Relaxed structures from a DFT study of the reaction SbH* → Sb* + H* (decomposition of an adsorbed fragment; the group's H moves to a surface Ge atom that is two bonds from its site) bridging the two atoms of one dimer (Ge and Ge) on otherwise clean Si(001)-2×1, with its top layer of Ge

They can include metastable forms, forms that only their symmetry keeps from distorting, and reference structures, such as a clean host or a free molecule. Many lattices were held, and may come from another functional. Learned potentials proposed many of the starting structures, and made any amorphous part.

A slab (16 Ge, 33 H, 1 Sb and 96 Si atoms), relaxed in r2SCAN+rVV10 with the first 64 atoms held:
146
Lattice="15.3748 0 0 0 15.3748 0 0 0 25" pbc="T T F"
H 1.922 0.789 6
H 5.766 0.789 6
H 9.609 0.789 6
H 13.453 0.789 6
H 1.922 3.055 6
H 5.766 3.055 6
H 9.609 3.055 6
H 13.453 3.055 6
H 1.922 4.633 6
H 5.766 4.633 6
H 9.609 4.633 6
H 13.453 4.633 6
H 1.922 6.899 6
H 5.766 6.899 6
H 9.609 6.899 6
H 13.453 6.899 6
H 1.922 8.476 6
H 5.766 8.476 6
H 9.609 8.476 6
H 13.453 8.476 6
H 1.922 10.742 6
H 5.766 10.742 6
H 9.609 10.742 6
H 13.453 10.742 6
H 1.922 12.32 6
H 5.766 12.32 6
H 9.609 12.32 6
H 13.453 12.32 6
H 1.922 14.586 6
H 5.766 14.586 6
H 9.609 14.586 6
H 13.453 14.586 6
Si 1.922 1.922 6.968
Si 5.766 1.922 6.968
Si 9.609 1.922 6.968
Si 13.453 1.922 6.968
Si 1.922 5.766 6.968
Si 5.766 5.766 6.968
Si 9.609 5.766 6.968
Si 13.453 5.766 6.968
Si 1.922 9.609 6.968
Si 5.766 9.609 6.968
Si 9.609 9.609 6.968
Si 13.453 9.609 6.968
Si 1.922 13.453 6.968
Si 5.766 13.453 6.968
Si 9.609 13.453 6.968
Si 13.453 13.453 6.968
Si 0 1.922 8.327
Si 3.844 1.922 8.327
Si 7.687 1.922 8.327
Si 11.531 1.922 8.327
Si 0 5.766 8.327
Si 3.844 5.766 8.327
Si 7.687 5.766 8.327
Si 11.531 5.766 8.327
Si 0 9.609 8.327
Si 3.844 9.609 8.327
Si 7.687 9.609 8.327
Si 11.531 9.609 8.327
Si 0 13.453 8.327
Si 3.844 13.453 8.327
Si 7.687 13.453 8.327
Si 11.531 13.453 8.327
Si 3.862 0 9.684
Si 7.641 0 9.685
Si 11.545 0 9.683
Si 15.326 0 9.682
Si 3.89 3.843 9.679
Si 7.669 3.839 9.672
Si 11.582 3.841 9.678
Si 15.358 3.843 9.681
Si 3.859 7.688 9.687
Si 7.653 7.688 9.691
Si 11.542 7.688 9.688
Si 15.316 7.688 9.688
Si 3.89 11.532 9.679
Si 7.669 11.535 9.672
Si 11.581 11.533 9.678
Si 15.358 11.531 9.681
Si 9.624 3.837 10.938
Si 9.624 11.536 10.941
Si 1.902 0 10.958
Si 9.59 0 10.968
Si 1.942 3.845 10.957
Si 1.897 7.688 10.96
Si 9.595 7.686 10.99
Si 1.942 11.531 10.958
Si 5.747 0 11.12
Si 13.43 0 11.114
Si 5.787 3.837 11.105
Si 13.475 3.846 11.114
Si 5.754 7.686 11.116
Si 13.422 7.688 11.13
Si 5.788 11.537 11.106
Si 13.475 11.529 11.115
Si 1.925 1.923 12.29
Si 9.62 1.93 12.291
Si 9.644 5.734 12.285
Si 1.919 5.766 12.294
Si 1.919 9.611 12.293
Si 9.643 9.636 12.289
Si 9.621 13.445 12.29
Si 1.926 13.453 12.291
Si 5.77 1.926 12.514
Si 13.456 1.923 12.506
Si 5.75 5.755 12.5
Si 13.437 5.755 12.521
Si 5.749 9.618 12.501
Si 13.437 9.62 12.525
Si 5.77 13.45 12.513
Si 13.457 13.452 12.505
Si 7.766 5.755 13.743
Si 7.765 9.622 13.745
Si 0.077 1.795 13.781
Si 7.773 1.792 13.784
Si 3.772 2.053 13.784
Si 11.466 2.053 13.789
Si 3.765 5.636 13.788
Si 11.436 5.63 13.792
Si 0.066 5.893 13.783
Si 0.067 9.482 13.784
Si 3.764 9.741 13.788
Si 11.435 9.747 13.798
Si 3.773 13.324 13.786
Si 11.467 13.32 13.788
Si 0.077 13.58 13.782
Si 7.773 13.587 13.782
Ge 2.909 0.001 14.592
Ge 10.599 -0.001 14.582
Ge 0.937 3.846 14.592
Ge 2.903 7.688 14.595
Ge 0.937 11.529 14.595
Ge 8.696 3.784 14.662
Ge 8.697 11.595 14.658
Ge 8.402 7.687 14.942
Ge 10.931 7.684 14.874
Ge 0.526 0 15.393
Ge 8.218 0.001 15.388
Ge 3.32 3.842 15.402
Ge 11.086 3.84 15.432
Ge 0.52 7.687 15.395
Ge 3.321 11.534 15.403
Ge 11.084 11.538 15.435
Sb 9.709 7.596 17.244
H 9.712 9.323 17.272

A slab (16 Ge, 33 H, 1 Sb and 96 Si atoms), relaxed in r2SCAN+rVV10 with the first 64 atoms held:
146
Lattice="15.3748 0 0 0 15.3748 0 0 0 25" pbc="T T F"
H 1.922 0.789 6
H 5.766 0.789 6
H 9.609 0.789 6
H 13.453 0.789 6
H 1.922 3.055 6
H 5.766 3.055 6
H 9.609 3.055 6
H 13.453 3.055 6
H 1.922 4.633 6
H 5.766 4.633 6
H 9.609 4.633 6
H 13.453 4.633 6
H 1.922 6.899 6
H 5.766 6.899 6
H 9.609 6.899 6
H 13.453 6.899 6
H 1.922 8.476 6
H 5.766 8.476 6
H 9.609 8.476 6
H 13.453 8.476 6
H 1.922 10.742 6
H 5.766 10.742 6
H 9.609 10.742 6
H 13.453 10.742 6
H 1.922 12.32 6
H 5.766 12.32 6
H 9.609 12.32 6
H 13.453 12.32 6
H 1.922 14.586 6
H 5.766 14.586 6
H 9.609 14.586 6
H 13.453 14.586 6
Si 1.922 1.922 6.968
Si 5.766 1.922 6.968
Si 9.609 1.922 6.968
Si 13.453 1.922 6.968
Si 1.922 5.766 6.968
Si 5.766 5.766 6.968
Si 9.609 5.766 6.968
Si 13.453 5.766 6.968
Si 1.922 9.609 6.968
Si 5.766 9.609 6.968
Si 9.609 9.609 6.968
Si 13.453 9.609 6.968
Si 1.922 13.453 6.968
Si 5.766 13.453 6.968
Si 9.609 13.453 6.968
Si 13.453 13.453 6.968
Si 0 1.922 8.327
Si 3.844 1.922 8.327
Si 7.687 1.922 8.327
Si 11.531 1.922 8.327
Si 0 5.766 8.327
Si 3.844 5.766 8.327
Si 7.687 5.766 8.327
Si 11.531 5.766 8.327
Si 0 9.609 8.327
Si 3.844 9.609 8.327
Si 7.687 9.609 8.327
Si 11.531 9.609 8.327
Si 0 13.453 8.327
Si 3.844 13.453 8.327
Si 7.687 13.453 8.327
Si 11.531 13.453 8.327
Si 3.862 0 9.684
Si 7.641 0.001 9.684
Si 11.546 0.001 9.683
Si 15.326 0 9.679
Si 3.891 3.842 9.681
Si 7.671 3.839 9.673
Si 11.582 3.841 9.679
Si 15.358 3.844 9.68
Si 3.86 7.687 9.686
Si 7.655 7.687 9.691
Si 11.542 7.687 9.689
Si 15.317 7.687 9.688
Si 3.89 11.531 9.679
Si 7.669 11.536 9.671
Si 11.583 11.533 9.677
Si 15.36 11.531 9.681
Si 9.626 3.842 10.944
Si 9.624 11.541 10.936
Si 1.901 0 10.957
Si 9.589 0.007 10.968
Si 1.942 3.844 10.957
Si 1.897 7.688 10.959
Si 9.596 7.689 10.992
Si 1.943 11.53 10.958
Si 13.432 0.002 11.111
Si 5.79 3.834 11.107
Si 13.476 3.847 11.114
Si 5.754 7.684 11.116
Si 13.422 7.688 11.131
Si 5.788 11.535 11.105
Si 13.477 11.529 11.112
Si 5.748 15.372 11.12
Si 1.924 1.922 12.29
Si 9.621 1.934 12.297
Si 9.648 5.741 12.294
Si 1.919 5.765 12.293
Si 1.918 9.61 12.294
Si 9.642 9.643 12.283
Si 9.619 13.449 12.286
Si 1.924 13.453 12.291
Si 5.77 1.92 12.515
Si 13.458 1.924 12.502
Si 5.754 5.753 12.502
Si 13.439 5.756 12.524
Si 5.749 9.615 12.499
Si 13.437 9.621 12.522
Si 5.771 13.446 12.513
Si 13.456 13.454 12.501
Si 7.771 5.739 13.746
Si 7.764 9.605 13.744
Si 0.075 1.794 13.781
Si 7.77 1.771 13.792
Si 3.77 2.049 13.783
Si 11.472 2.062 13.788
Si 3.765 5.637 13.786
Si 11.441 5.63 13.803
Si 0.068 5.894 13.784
Si 0.066 9.481 13.785
Si 3.764 9.739 13.787
Si 11.434 9.749 13.789
Si 3.772 13.323 13.784
Si 11.466 13.326 13.782
Si 0.074 13.58 13.78
Si 7.776 13.571 13.779
Ge 10.609 0.007 14.58
Ge 0.933 3.846 14.593
Ge 2.904 7.687 14.597
Ge 0.934 11.529 14.595
Ge 2.906 15.373 14.592
Ge 8.696 3.761 14.664
Ge 8.695 11.576 14.656
Ge 8.4 7.677 14.946
Ge 10.931 7.696 14.871
Ge 0.522 -0.001 15.393
Ge 3.315 3.841 15.396
Ge 11.085 3.838 15.439
Ge 0.519 7.687 15.399
Ge 3.319 11.533 15.399
Ge 11.085 11.54 15.428
Ge 8.226 15.357 15.393
Sb 9.718 7.789 17.241
H 9.73 6.063 17.265

A slab (16 Ge, 33 H, 1 Sb and 96 Si atoms), relaxed in r2SCAN+rVV10 with the first 64 atoms held:
146
Lattice="15.3748 0 0 0 15.3748 0 0 0 25" pbc="T T F"
H 1.922 0.789 6
H 5.766 0.789 6
H 9.609 0.789 6
H 13.453 0.789 6
H 1.922 3.055 6
H 5.766 3.055 6
H 9.609 3.055 6
H 13.453 3.055 6
H 1.922 4.633 6
H 5.766 4.633 6
H 9.609 4.633 6
H 13.453 4.633 6
H 1.922 6.899 6
H 5.766 6.899 6
H 9.609 6.899 6
H 13.453 6.899 6
H 1.922 8.476 6
H 5.766 8.476 6
H 9.609 8.476 6
H 13.453 8.476 6
H 1.922 10.742 6
H 5.766 10.742 6
H 9.609 10.742 6
H 13.453 10.742 6
H 1.922 12.32 6
H 5.766 12.32 6
H 9.609 12.32 6
H 13.453 12.32 6
H 1.922 14.586 6
H 5.766 14.586 6
H 9.609 14.586 6
H 13.453 14.586 6
Si 1.922 1.922 6.968
Si 5.766 1.922 6.968
Si 9.609 1.922 6.968
Si 13.453 1.922 6.968
Si 1.922 5.766 6.968
Si 5.766 5.766 6.968
Si 9.609 5.766 6.968
Si 13.453 5.766 6.968
Si 1.922 9.609 6.968
Si 5.766 9.609 6.968
Si 9.609 9.609 6.968
Si 13.453 9.609 6.968
Si 1.922 13.453 6.968
Si 5.766 13.453 6.968
Si 9.609 13.453 6.968
Si 13.453 13.453 6.968
Si 0 1.922 8.327
Si 3.844 1.922 8.327
Si 7.687 1.922 8.327
Si 11.531 1.922 8.327
Si 0 5.766 8.327
Si 3.844 5.766 8.327
Si 7.687 5.766 8.327
Si 11.531 5.766 8.327
Si 0 9.609 8.327
Si 3.844 9.609 8.327
Si 7.687 9.609 8.327
Si 11.531 9.609 8.327
Si 0 13.453 8.327
Si 3.844 13.453 8.327
Si 7.687 13.453 8.327
Si 11.531 13.453 8.327
Si 7.643 0 9.684
Si 11.55 0.001 9.679
Si 3.891 3.843 9.68
Si 7.67 3.842 9.675
Si 11.573 3.844 9.683
Si 15.357 3.844 9.681
Si 3.858 7.688 9.683
Si 7.654 7.685 9.694
Si 11.539 7.685 9.692
Si 15.322 7.689 9.684
Si 3.892 11.531 9.68
Si 7.672 11.537 9.674
Si 11.582 11.533 9.679
Si 15.359 11.531 9.683
Si 3.862 15.373 9.68
Si 15.332 15.373 9.677
Si 9.627 11.537 10.944
Si 9.595 -0.001 10.965
Si 1.942 3.845 10.957
Si 9.618 3.86 10.957
Si 1.898 7.69 10.96
Si 9.592 7.685 11.003
Si 1.945 11.529 10.959
Si 1.905 15.373 10.956
Si 5.788 3.838 11.108
Si 13.47 3.849 11.113
Si 5.748 7.688 11.11
Si 13.429 7.696 11.121
Si 5.79 11.532 11.105
Si 13.475 11.525 11.117
Si 5.746 15.366 11.114
Si 13.438 15.364 11.105
Si 1.932 1.922 12.287
Si 9.607 1.937 12.278
Si 9.631 5.749 12.337
Si 1.922 5.766 12.293
Si 1.919 9.61 12.298
Si 9.637 9.638 12.292
Si 1.928 13.452 12.29
Si 9.625 13.451 12.299
Si 5.762 1.913 12.503
Si 13.485 1.913 12.486
Si 5.748 5.762 12.497
Si 13.46 5.767 12.509
Si 5.757 9.613 12.499
Si 13.431 9.616 12.528
Si 5.774 13.443 12.511
Si 13.457 13.449 12.508
Si 11.483 1.933 13.736
Si 0.089 1.789 13.78
Si 7.764 1.764 13.76
Si 3.774 2.051 13.785
Si 3.765 5.638 13.786
Si 7.734 5.813 13.785
Si 11.474 5.787 13.798
Si 0.076 5.899 13.786
Si 0.064 9.479 13.787
Si 7.767 9.58 13.753
Si 3.771 9.738 13.787
Si 11.425 9.716 13.797
Si 3.777 13.32 13.782
Si 11.477 13.277 13.802
Si 0.08 13.576 13.778
Si 7.775 13.559 13.784
Ge 0.939 3.846 14.589
Ge 2.908 7.69 14.6
Ge 0.937 11.525 14.595
Ge 10.57 15.299 14.605
Ge 2.913 15.37 14.589
Ge 8.438 3.794 14.73
Ge 8.687 11.555 14.655
Ge 10.902 3.842 15.039
Ge 10.931 7.744 15.04
Ge 8.305 7.715 15.114
Ge 3.318 3.843 15.399
Ge 0.522 7.689 15.404
Ge 3.322 11.532 15.399
Ge 11.067 11.494 15.445
Ge 0.531 15.369 15.392
Ge 8.19 15.359 15.393
H 11.317 3.79 16.514
Sb 9.695 7.703 17.289

A slab (16 Ge, 33 H, 1 Sb and 96 Si atoms, net moment 2 μB), relaxed in r2SCAN+rVV10 with the first 64 atoms held:
146
Lattice="15.3748 0 0 0 15.3748 0 0 0 25" pbc="T T F"
H 1.922 0.789 6
H 5.766 0.789 6
H 9.609 0.789 6
H 13.453 0.789 6
H 1.922 3.055 6
H 5.766 3.055 6
H 9.609 3.055 6
H 13.453 3.055 6
H 1.922 4.633 6
H 5.766 4.633 6
H 9.609 4.633 6
H 13.453 4.633 6
H 1.922 6.899 6
H 5.766 6.899 6
H 9.609 6.899 6
H 13.453 6.899 6
H 1.922 8.476 6
H 5.766 8.476 6
H 9.609 8.476 6
H 13.453 8.476 6
H 1.922 10.742 6
H 5.766 10.742 6
H 9.609 10.742 6
H 13.453 10.742 6
H 1.922 12.32 6
H 5.766 12.32 6
H 9.609 12.32 6
H 13.453 12.32 6
H 1.922 14.586 6
H 5.766 14.586 6
H 9.609 14.586 6
H 13.453 14.586 6
Si 1.922 1.922 6.968
Si 5.766 1.922 6.968
Si 9.609 1.922 6.968
Si 13.453 1.922 6.968
Si 1.922 5.766 6.968
Si 5.766 5.766 6.968
Si 9.609 5.766 6.968
Si 13.453 5.766 6.968
Si 1.922 9.609 6.968
Si 5.766 9.609 6.968
Si 9.609 9.609 6.968
Si 13.453 9.609 6.968
Si 1.922 13.453 6.968
Si 5.766 13.453 6.968
Si 9.609 13.453 6.968
Si 13.453 13.453 6.968
Si 0 1.922 8.327
Si 3.844 1.922 8.327
Si 7.687 1.922 8.327
Si 11.531 1.922 8.327
Si 0 5.766 8.327
Si 3.844 5.766 8.327
Si 7.687 5.766 8.327
Si 11.531 5.766 8.327
Si 0 9.609 8.327
Si 3.844 9.609 8.327
Si 7.687 9.609 8.327
Si 11.531 9.609 8.327
Si 0 13.453 8.327
Si 3.844 13.453 8.327
Si 7.687 13.453 8.327
Si 11.531 13.453 8.327
Si 3.865 0 9.685
Si 7.645 -0.001 9.687
Si 3.89 3.842 9.68
Si 7.663 3.841 9.674
Si 11.571 3.842 9.681
Si 15.357 3.843 9.682
Si 3.863 7.688 9.686
Si 7.656 7.688 9.692
Si 11.545 7.689 9.684
Si 15.324 7.689 9.683
Si 3.889 11.532 9.679
Si 7.67 11.536 9.674
Si 11.581 11.533 9.679
Si 15.357 11.531 9.683
Si 11.546 15.373 9.68
Si 15.331 15.373 9.678
Si 9.614 3.842 10.948
Si 9.625 11.538 10.943
Si 1.904 0 10.958
Si 9.595 0.002 10.97
Si 1.941 3.844 10.958
Si 1.901 7.688 10.959
Si 9.601 7.688 10.987
Si 1.941 11.53 10.958
Si 5.75 0.001 11.123
Si 5.783 3.834 11.112
Si 13.467 3.844 11.111
Si 5.755 7.686 11.118
Si 13.429 7.694 11.117
Si 5.786 11.538 11.105
Si 13.472 11.528 11.117
Si 13.434 15.366 11.104
Si 1.924 1.922 12.292
Si 9.579 1.932 12.285
Si 9.614 5.747 12.291
Si 1.921 5.765 12.293
Si 1.919 9.61 12.294
Si 9.64 9.635 12.287
Si 9.616 13.447 12.296
Si 1.924 13.453 12.291
Si 5.776 1.92 12.523
Si 13.47 1.912 12.49
Si 5.756 5.758 12.505
Si 13.459 5.764 12.505
Si 5.747 9.62 12.499
Si 13.438 9.615 12.524
Si 5.767 13.448 12.513
Si 13.454 13.452 12.509
Si 11.457 1.942 13.73
Si 7.769 5.724 13.745
Si 7.763 9.622 13.74
Si 0.077 1.79 13.783
Si 7.778 1.828 13.791
Si 3.772 2.052 13.783
Si 3.767 5.636 13.784
Si 11.447 5.731 13.751
Si 0.074 5.893 13.785
Si 0.067 9.479 13.784
Si 3.763 9.741 13.788
Si 11.432 9.746 13.792
Si 3.77 13.325 13.785
Si 11.466 13.303 13.798
Si 0.076 13.578 13.781
Si 7.766 13.579 13.788
Ge 2.908 0.003 14.594
Ge 0.935 3.842 14.595
Ge 2.905 7.687 14.595
Ge 0.935 11.527 14.595
Ge 10.537 15.318 14.602
Ge 8.694 11.589 14.657
Ge 8.371 7.68 14.942
Ge 10.902 7.719 14.919
Ge 8.336 3.799 15.018
Ge 10.835 3.83 15.045
Ge 8.165 0.008 15.381
Ge 3.319 3.843 15.399
Ge 0.521 7.687 15.398
Ge 3.318 11.534 15.402
Ge 11.082 11.522 15.436
Ge 0.524 15.371 15.396
H 11.426 3.803 16.462
Sb 9.656 7.64 17.233

A slab (16 Ge, 33 H, 1 Sb and 96 Si atoms), relaxed in r2SCAN+rVV10 with the first 64 atoms held:
146
Lattice="15.3748 0 0 0 15.3748 0 0 0 25" pbc="T T F"
H 1.922 0.789 6
H 5.766 0.789 6
H 9.609 0.789 6
H 13.453 0.789 6
H 1.922 3.055 6
H 5.766 3.055 6
H 9.609 3.055 6
H 13.453 3.055 6
H 1.922 4.633 6
H 5.766 4.633 6
H 9.609 4.633 6
H 13.453 4.633 6
H 1.922 6.899 6
H 5.766 6.899 6
H 9.609 6.899 6
H 13.453 6.899 6
H 1.922 8.476 6
H 5.766 8.476 6
H 9.609 8.476 6
H 13.453 8.476 6
H 1.922 10.742 6
H 5.766 10.742 6
H 9.609 10.742 6
H 13.453 10.742 6
H 1.922 12.32 6
H 5.766 12.32 6
H 9.609 12.32 6
H 13.453 12.32 6
H 1.922 14.586 6
H 5.766 14.586 6
H 9.609 14.586 6
H 13.453 14.586 6
Si 1.922 1.922 6.968
Si 5.766 1.922 6.968
Si 9.609 1.922 6.968
Si 13.453 1.922 6.968
Si 1.922 5.766 6.968
Si 5.766 5.766 6.968
Si 9.609 5.766 6.968
Si 13.453 5.766 6.968
Si 1.922 9.609 6.968
Si 5.766 9.609 6.968
Si 9.609 9.609 6.968
Si 13.453 9.609 6.968
Si 1.922 13.453 6.968
Si 5.766 13.453 6.968
Si 9.609 13.453 6.968
Si 13.453 13.453 6.968
Si 0 1.922 8.327
Si 3.844 1.922 8.327
Si 7.687 1.922 8.327
Si 11.531 1.922 8.327
Si 0 5.766 8.327
Si 3.844 5.766 8.327
Si 7.687 5.766 8.327
Si 11.531 5.766 8.327
Si 0 9.609 8.327
Si 3.844 9.609 8.327
Si 7.687 9.609 8.327
Si 11.531 9.609 8.327
Si 0 13.453 8.327
Si 3.844 13.453 8.327
Si 7.687 13.453 8.327
Si 11.531 13.453 8.327
Si 3.879 0.004 9.697
Si 7.651 0.003 9.699
Si 11.535 0.005 9.693
Si 3.876 3.833 9.661
Si 7.669 3.844 9.677
Si 11.574 3.846 9.685
Si 15.366 3.838 9.667
Si 3.854 7.693 9.676
Si 7.653 7.687 9.685
Si 11.553 7.691 9.675
Si 15.326 7.691 9.678
Si 3.888 11.533 9.681
Si 7.673 11.534 9.684
Si 11.578 11.53 9.685
Si 15.347 11.524 9.694
Si 15.333 15.368 9.677
Si 9.588 0.02 11.007
Si 1.94 3.835 10.952
Si 9.618 3.852 10.969
Si 1.899 7.691 10.957
Si 9.608 7.724 10.965
Si 1.939 11.53 10.96
Si 9.631 11.562 10.964
Si 1.909 15.369 10.957
Si 5.763 3.798 11.071
Si 13.489 3.812 11.086
Si 5.744 7.707 11.096
Si 13.432 7.69 11.108
Si 13.457 11.503 11.14
Si 5.783 11.555 11.112
Si 13.437 15.337 11.098
Si 5.768 0.007 11.152
Si 1.938 1.917 12.29
Si 9.615 1.968 12.341
Si 1.915 5.761 12.277
Si 9.66 5.798 12.279
Si 1.903 9.608 12.299
Si 9.606 9.634 12.294
Si 1.924 13.45 12.296
Si 9.598 13.469 12.328
Si 5.674 5.731 12.393
Si 13.494 5.742 12.447
Si 13.485 1.881 12.467
Si 5.743 9.629 12.499
Si 13.434 13.43 12.522
Si 5.795 13.458 12.545
Si 5.803 1.943 12.559
Si 13.397 9.575 12.559
Si 7.676 5.779 13.572
Si 11.512 1.954 13.741
Si 11.537 5.518 13.711
Si 7.762 9.781 13.735
Si 0.083 1.771 13.772
Si 3.779 2.052 13.79
Si 3.753 5.627 13.769
Si 0.077 5.878 13.768
Si 0.051 9.469 13.792
Si 11.363 9.693 13.846
Si 3.757 9.751 13.788
Si 11.452 13.231 13.817
Si 3.777 13.323 13.785
Si 7.799 13.547 13.819
Si 0.068 13.567 13.776
Si 7.81 1.907 13.882
Ge 0.932 3.825 14.582
Ge 2.909 7.689 14.58
Ge 0.923 11.52 14.598
Ge 10.604 15.301 14.585
Ge 2.911 15.372 14.594
Ge 8.7 4.009 14.837
Ge 10.854 7.504 14.831
Ge 8.106 7.703 14.822
Ge 8.433 11.617 15.099
Ge 11.207 3.766 15.345
Ge 8.239 0.019 15.378
Ge 3.313 3.844 15.398
Ge 0.526 7.668 15.389
Ge 3.309 11.537 15.405
Ge 0.525 15.361 15.391
Ge 10.975 11.484 15.477
H 7.67 11.547 16.439
Sb 9.313 6.292 16.636

A slab (16 Ge, 33 H, 1 Sb and 96 Si atoms), relaxed in r2SCAN+rVV10 with the first 64 atoms held:
146
Lattice="15.3748 0 0 0 15.3748 0 0 0 25" pbc="T T F"
H 1.922 0.789 6
H 5.766 0.789 6
H 9.609 0.789 6
H 13.453 0.789 6
H 1.922 3.055 6
H 5.766 3.055 6
H 9.609 3.055 6
H 13.453 3.055 6
H 1.922 4.633 6
H 5.766 4.633 6
H 9.609 4.633 6
H 13.453 4.633 6
H 1.922 6.899 6
H 5.766 6.899 6
H 9.609 6.899 6
H 13.453 6.899 6
H 1.922 8.476 6
H 5.766 8.476 6
H 9.609 8.476 6
H 13.453 8.476 6
H 1.922 10.742 6
H 5.766 10.742 6
H 9.609 10.742 6
H 13.453 10.742 6
H 1.922 12.32 6
H 5.766 12.32 6
H 9.609 12.32 6
H 13.453 12.32 6
H 1.922 14.586 6
H 5.766 14.586 6
H 9.609 14.586 6
H 13.453 14.586 6
Si 1.922 1.922 6.968
Si 5.766 1.922 6.968
Si 9.609 1.922 6.968
Si 13.453 1.922 6.968
Si 1.922 5.766 6.968
Si 5.766 5.766 6.968
Si 9.609 5.766 6.968
Si 13.453 5.766 6.968
Si 1.922 9.609 6.968
Si 5.766 9.609 6.968
Si 9.609 9.609 6.968
Si 13.453 9.609 6.968
Si 1.922 13.453 6.968
Si 5.766 13.453 6.968
Si 9.609 13.453 6.968
Si 13.453 13.453 6.968
Si 0 1.922 8.327
Si 3.844 1.922 8.327
Si 7.687 1.922 8.327
Si 11.531 1.922 8.327
Si 0 5.766 8.327
Si 3.844 5.766 8.327
Si 7.687 5.766 8.327
Si 11.531 5.766 8.327
Si 0 9.609 8.327
Si 3.844 9.609 8.327
Si 7.687 9.609 8.327
Si 11.531 9.609 8.327
Si 0 13.453 8.327
Si 3.844 13.453 8.327
Si 7.687 13.453 8.327
Si 11.531 13.453 8.327
Si 3.881 0.003 9.698
Si 7.648 0.004 9.699
Si 11.532 0.006 9.694
Si 3.876 3.833 9.662
Si 7.67 3.844 9.678
Si 11.573 3.847 9.687
Si 15.365 3.838 9.668
Si 3.859 7.694 9.679
Si 7.654 7.687 9.686
Si 11.551 7.691 9.677
Si 15.328 7.691 9.678
Si 3.888 11.534 9.679
Si 7.666 11.533 9.679
Si 11.577 11.53 9.68
Si 15.348 11.524 9.695
Si 15.336 15.37 9.674
Si 9.628 11.556 10.949
Si 9.584 0.019 11.008
Si 1.939 3.836 10.953
Si 9.618 3.852 10.975
Si 1.902 7.69 10.957
Si 9.607 7.723 10.971
Si 1.94 11.53 10.961
Si 1.91 15.37 10.956
Si 5.764 3.798 11.072
Si 13.487 3.817 11.09
Si 5.75 7.712 11.104
Si 13.434 7.688 11.107
Si 13.454 11.505 11.137
Si 5.778 11.556 11.11
Si 13.44 15.347 11.092
Si 5.769 0.002 11.156
Si 1.937 1.917 12.29
Si 9.609 1.965 12.347
Si 1.916 5.762 12.278
Si 9.662 5.798 12.289
Si 1.91 9.607 12.298
Si 9.579 9.639 12.291
Si 1.926 13.452 12.296
Si 9.564 13.456 12.31
Si 5.674 5.73 12.394
Si 13.484 1.885 12.472
Si 13.494 5.745 12.454
Si 5.767 9.638 12.505
Si 13.451 13.438 12.508
Si 5.81 13.455 12.55
Si 5.799 1.94 12.557
Si 13.415 9.577 12.555
Si 7.671 5.78 13.584
Si 11.536 5.537 13.722
Si 0.085 1.774 13.774
Si 11.512 1.99 13.75
Si 3.777 2.05 13.789
Si 3.753 5.628 13.771
Si 0.08 5.882 13.771
Si 0.062 9.471 13.795
Si 11.363 9.626 13.815
Si 3.77 9.752 13.782
Si 7.767 9.9 13.762
Si 3.784 13.321 13.779
Si 11.441 13.342 13.759
Si 7.802 13.433 13.847
Si 0.073 13.571 13.781
Si 7.8 1.9 13.888
Ge 0.935 3.828 14.583
Ge 2.918 7.694 14.579
Ge 0.933 11.523 14.599
Ge 2.915 15.367 14.593
Ge 10.561 15.368 14.599
Ge 8.117 7.758 14.749
Ge 8.711 3.997 14.822
Ge 10.885 7.499 14.897
Ge 10.677 11.516 15.126
Ge 3.315 3.843 15.398
Ge 11.207 3.788 15.36
Ge 0.533 7.67 15.393
Ge 3.318 11.537 15.4
Ge 0.53 15.364 15.394
Ge 8.205 15.357 15.354
Ge 8.137 11.607 15.465
H 11.479 11.536 16.445
Sb 9.24 6.372 16.626
